Simulation summary

Al2InSc2N5 (space group C2/m), biaxial ε∥ = +1%, (001) plane by DFT (r2SCAN) → longest distance from N to its first shell of neighbours 2.363 Å, strain normal to the (001) plane -0.635 %
AlIn2ScN4 (space group Cmmm), external pressure of 1.5 GPa by hybrid DFT (HSE06) → longest distance from N to its first shell of neighbours 2.360 Å, change in volume -0.684 %